Formula & Space group & Case & Method & Remark & Result \\
\hline
C-type O3Y2 & - & Y vacancy defect, on the Y site with 6 O neighbours at a mean 2.28 Å, net spin 0 μB at charge -1 and 1 μB at charge -2, in a metastable form at charge -2 & r2SCAN & one charge is never the lowest (negative U) & ΔQ (-1/-2) 6.25 amu^½ Å; ΔR_max between charge states -1 and -2 0.96 Å \\
a-Si:H with 10 at.% H (H12Si108 model) & - & reaction Si-H + HCl → Si-Cl + H2 of one molecule with one Si-H bond, at one 1.5 Å bond picked as typical, with the attacked Si bonded to H at 1.50, Si at 2.38, Si at 2.39 and Si at 2.41 Å, and the leaving H to 1 Si & r2SCAN+rVV10 & barely checked against measurements; a learned potential made the glass; probably about 0.2 eV too low, to judge by coupled cluster on molecules & barrier height from the molecule's lowest-energy configuration adjacent to the bond 0.43 eV \\
reaction Pt(MeCp)(CH3)3(g) + 18 N2O(g) → Pt(s) + 9 CO2(g) + 8 H2(g) + 18 N2(g) & - & - & r2SCAN+rVV10//rev-vdW-DF2 & this method missed its lab check, putting depositions too far uphill & reaction energy (electronic) -42.02 eV; Gibbs free energy of reaction at 200 °C and 1 bar partial pressure of each gas -54.40 eV; Gibbs free energy of reaction at 300 °C and 1 bar partial pressure of each gas -56.52 eV; Gibbs free energy of reaction at 400 °C and 1 bar partial pressure of each gas -58.70 eV \\
reaction of Nb(CH3)3Cl2 with CH3OH to form Nb(CH3O)(CH3)3Cl and HCl in the gas phase & - & - & CCSD(T)//ωB97X-D3(BJ) & the same calculation in ωB97M-V missed its lab check on transition metals' reaction enthalpies & enthalpy change of the reaction at 298 K -17.8 kJ mol⁻¹ \\
reaction Ir(EtCp)(chd)* → Ir(cyclo[CH2CHCHCHCHCH])(EtCp)* + H* on Ir(111) precovered with 3.7 NH per nm² & - & 1.61 nm² cell, chd: 1,3-cyclohexadiene & harmonic transition-state theory on RPBE//rev-vdW-DF2 & the layer has a lower arrangement that the search missed; the search may have missed a lower arrangement of the layer; may be too fast, as any rise to the separated fragments isn't counted; the reactant is unbound in this method, so this means little & log10 of the forward rate constant in s⁻¹ at 200 °C 0.5; log10 of the forward rate constant in s⁻¹ at 300 °C 2.7; log10 of the forward rate constant in s⁻¹ at 400 °C 4.3 \\
alpha-Al2O3 & #167 & O self-interstitial complexed with a substitutional Y impurity at the Al site, charge +1, C1 symmetry & HSE06 at r2SCAN's lattice & - & length of the defect's O-O bond 1.312 Å \\
amorphous ternary oxide containing indium and zinc in a mole ratio of 2 to 1 & - & Zn atom (bonded to 4 O at 1.94 to 2.00 Å), defect-free, quenched sample 7 & HSE06 on r2SCAN geometries & such values missed their lab check; a learned potential made the glass; the sign means little, as η is near 1 & C_Q (e²qQ/h) of ⁶⁷Zn 16.5 MHz \\
chlorinated monoclinic HfO2(-111), with 9.2 Cl per nm² & - & reaction Hf(CNCH3)* + 4 Cl* → Hf vacancy + HfCl4(CNCH3)(g) at a top Hf atom (originally bonded to 4 O and 3 Cl), 1.31 nm² cell & rev-vdW-DF2//r2SCAN+rVV10 & not checked against measurements; includes the strain of a crowded layer; may include a rearrangement of the surface & desorption energy of the etching product 1.72 eV \\
a free-standing (210) film of 8 cation layers cut from antipolar orthorhombic (Pbca) ZrO2 & - & indexed on a 10.1 × 5.3 × 5.1 Å cell, with 6 H2O taken up on each face per 74 Å² cell & one-shot HSE06 on r2SCAN+rVV10 orbitals and geometries & not checked against measurements & relative energy ΔE taking the bulk m-phase (P21/c) and isolated H2O at 0 K as zero -10.5 meV per cation; energy of the parent bulk crystal relative to the bulk monoclinic (P21/c) phase 54.5 meV per cation \\
gaseous Sb(NMe2)2 & - & name: bis(dimethylamido)antimony & binary-encounter-Bethe (BEB) theory on G0W0 levels//ωB97X-D3(BJ) & not checked against measurements & total electron ionization cross section at 50 eV 22.0 Å²; total electron ionization cross section at 70 eV 22.7 Å²; total electron ionization cross section at 100 eV 21.7 Å²; total electron ionization cross section at 200 eV 16.8 Å²; total electron ionization cross section at 500 eV 9.66 Å²; total electron ionization cross section at 1000 eV 5.81 Å² \\
HF adsorbed on Al/Cu-terminated η2-CuAl(001) (axes b < c < a) & - & - & rev-vdW-DF2 & this method missed its lab check on binding energies & ΔG_ads (harmonic approximation, 200 °C, 10 Pa) 0.59 eV; ΔG_ads (harmonic approximation, 300 °C, 10 Pa) 0.81 eV; ΔG_ads (harmonic approximation, 400 °C, 10 Pa) 1.02 eV \\
amorphous InGaZnO4 (cooled at 3 K/ps) & - & In atom (with a share of the trapped electrons; neighbours O at 2.14, 2.20, 2.21, 2.24 and 2.65 Å; nearest metal In at 2.67 Å; 5.9 Å from the defect) at interstitial H (charge -1; as a hydroxyl; nearest metals Ga at 2.4 Å, Zn at 2.4 Å, In at 2.5 Å, In at 2.8 Å and Ga at 3.3 Å) & r2SCAN & a learned potential made the glass; it may ionize in a larger cell; metals trap two of the electrons, and in HSE06 such forms are almost never as stable as charge +1; includes a lasting rearrangement of the glass & increase in s-electron count within the atomic sphere relative to the same atom without the defect 0.20 \\
R3m-structured InGaZnO4 with 4.9×10²⁰ Ge atoms per cubic centimeter in place of 4% of its Ga atoms & - & crystal with Ga and Zn in separate layers, periodic array of neutral dopants, at the undoped r2SCAN lattice, no spin-orbit coupling & TASK on r2SCAN geometries & not checked against measurements & number of free electrons per dopant atom 1 \\
bare (11-20) face of 4H-SiC & - & C atom (in C2H3O2; bonded to 2 O and C, and to C of the surface) of reacted acetic acid (split into C2H3O2 (on C and Si) and H (on C)), coverage 0.93 per nm² & r2SCAN ΔSCF on r2SCAN+rVV10 geometries & not checked against measurements; other products may be lower & BE(C 1s) − BE(C 1s, C bonded to 2 O and C in AcOH gas) -1.85 eV; ΔBE_initial-state(C 1s) vs. C bonded to 2 O and C in AcOH(g) 0.99 eV; C 1s BE shift due to final-state effects (ref. C bound to 2 O and C in AcOH vapour) -2.84 eV \\
a single Na adatom on monolayer 1T-ZrS2 & - & - & r2SCAN+rVV10 & may depend on the cell and k-mesh & shortest adatom–S bond length at the saddle point of the hop with the lowest activation energy 2.68 Å; height above the topmost atom of the clean surface at the saddle point of the lowest-barrier hop 1.91 Å; net atomic charge from Bader analysis at the saddle of the easiest hop 0.91 e; absolute Hirshfeld spin moment of the adatom at the saddle point of the easiest hop 0.00 Bohr magnetons \\
a free-standing (110) film of 6 cation layers cut from rutile (P42/mnm) TiO2 & - & 2×1 cell, bare, doped with 2 Dy for Ti and 1 O vacancy per 38 Å² cell, dopants in the middle layers & PBEsol on r2SCAN+rVV10 geometries & not checked against measurements & solution energy (taking up bixbyite Dy2O3 and giving off rutile TiO2) 0.655 eV per Dy; absolute change in vacuum-level offset upon doping 0.70 eV \\